At the r2SCAN meta-GGA level, Ti3P in P42/n shows a density of electronic states at εF of 0.61 per eV per atom.
According to r2SCAN meta-GGA, Hf3Al3N in Fd-3m has a density of electronic states at εF of 0.41 per eV per atom.
According to r2SCAN meta-GGA, BaSrSi2 in Amm2 has a density of electronic states at εF of 0.27 per eV per atom.
According to r2SCAN meta-GGA, TaCrGaC in P63mc has a density of electronic states at εF of 0.33 per eV per atom.